First-principles data

Formula  Symmetry  System  Theory  Remark  Result
intermetallic LiIn  Fd-3m, cubic  relaxed using the r2SCAN functional  LAK + Boltzmann transport with a constant mean free path  not checked against measurements; the lattice has imaginary phonons at 295 K in one or more functionals  orbital contribution to the transverse MR ratio (3-axis avg., B·λ = 100 T·nm) 4.3 %; orbital contribution to the transverse MR ratio (3-axis avg., B·λ = 1000 T·nm) 130 %; three-axis-averaged longitudinal orbital magnetoresistance at Bλ = 100 T·nm 2.3 %; three-axis-averaged longitudinal orbital magnetoresistance at Bλ = 1000 T·nm 50 %
organosilicate glass (SiCOH) with two methyl groups to three Si (modelled as Si27C18O45H54)  -  reaction Si-CH3 + H2O → Si-OH + CH4 of one molecule with one Si-CH3 bond, at one 1.84 Å bond picked as typical, with the attacked Si bonded to 3 O and 1 C, and the leaving C to 3 H and 1 Si at angles of 109°, 110° and 113° to the bond  r²SCAN on r²SCAN+rVV10 geometries  the same calculation in r2SCAN+rVV10 missed its lab check on reaction energies; the glass is a bond-switching model  E(reacted glass) + E(gas-phase by-product) − E(pristine glass) − E(gas-phase reactant) -1.25 eV
low quartz (silica)  -  interstitial Zn atom (Zn_i), lowest-energy structure on the migration pathway  PBEsol  a rival form or path lies close; not checked against measurements  defect relaxation volume for q = 0 26.5 Å³
wurtzite ZnO with Mg on 33.3% of the cation sites  -  (0001) film at +3% biaxial strain, one quasi-random Zn32Mg16O48 cell  r²SCAN+rVV10  -  average Born effective charge of Zn perpendicular to the c axis 2.05 e; mean BEC of Zn along c 2.06 e; average Born effective charge of Mg perpendicular to the c axis 1.88 e; mean BEC of Mg along c 2.03 e; average Born effective charge of O perpendicular to the c axis -2.00 e; mean BEC of O along c -2.05 e
intermetallic PdAl2  Fm-3m, cubic  -  r²SCAN+SOC  not checked against measurements  square of the Drude plasma energy, (ħω_p)² 71.7 eV²
aqueous-phase scission of the silicon–oxygen bond in SiF3-OSiF3 (a molecular model for SiO2) by HF  -  1 M etchant, 3 more waters treated explicitly, associative channel  r²SCAN-D4/SMD//B3LYP-D4  this method missed its lab check; the change with temperature is unreliable  log10 of the per-bond transition state theory rate in s⁻¹ at 80 °C in 1 M etchant 8.7
decomposition step of surface-bound cyclic CCHCHCHCHCH to cyclic CCCHCHCHCH plus adsorbed H on Ru(10-15)  -  -  rev-vdW-DF2  not checked against measurements  ΔE_rxn (species adsorbed separately) 0.05 eV
low-density amorphous InGaZnO4 (4.75 g/cm³)  -  O atom (bonded to 3 In; 3.11 Å from the defect) at interstitial H (charge -1; as H on metal; nearest metals Ga at 1.6 Å, Zn at 2.1 Å, Ga at 3.2 Å, Zn at 3.4 Å and In at 3.7 Å)  r2SCAN  not checked against measurements; a learned potential made the glass; usually not the lowest form at this charge; without the cell's charged background, about 0.2 eV higher per unit of positive charge; with the core hole its sign may differ  initial-state contribution to the O 1s binding energy shift from the average over O atoms in the defect-free film -0.39 eV; change in the atom's initial-state O 1s binding energy on introducing the defect -0.08 eV
reaction C2H4* → 2 CH2* on Si-terminated C49-TiSi2(021) (axes a < c < b)  -  -  rev-vdW-DF2  -  TS bond distance of the cleaving C–C bond 2.15 Å; rigid-slab imaginary frequency at the first-order saddle point, given as a positive number 266 cm-1; net Bader charge of the adsorbate at the transition state -1.69 e; zero-point energy correction to the forward activation energy -0.10 eV
trigonal lithium niobate  -  In incorporated on the Nb sublattice (In_Nb), atoms exchanged with reservoirs of the pure elements  rev-vdW-DF2 with HSE06 band edges  not checked against measurements  ΔHf (EF = E_VBM + Eg/2) 6.13 eV; preferred defect charge q with the electron chemical potential at mid-gap -2 e
the reaction Ni(dmap)2* → Ni(CH3N(CH2)CH2CH(CH3)O)(dmap)* + H* on Ni(111)  -  dmap: 1-dimethylamino-2-propoxide  rev-vdW-DF2  this method missed its lab check  intrinsic activation energy of the surface step, from the adsorbed reactant 0.81 eV; TS energy vs. gas-phase reactant -1.47 eV
cubic BAs  F-43m  interstitial Fe, neutral, 2 unpaired electrons, 1e20 defects/cm³  HSE06 (partly with r²SCAN force constants) + T-matrix and Boltzmann transport  the same calculation in r2SCAN missed its lab check; leaves out scattering by the defect's spin or reorientation; from a small supercell, whose images affect the defect strongly  reduction in lattice thermal conductivity at room temperature 91 %; added lattice thermal resistivity Δ(1/κL) at room temperature 6.0 m K/kW